DFT results

Calculations on the (110) surface plane of calcium platinum arsenide CaPtAs (space group No. 26) (3.9 Å thick layer) with HISS yield a valence band maximum below the vacuum level of 2.99 eV.